First-principles data

Calculations on the (20-1) monoclinic TaNb5Se8 surface (space group Pm, #6) with r2SCAN meta-GGA yield a surface energy of 0.8 J/m².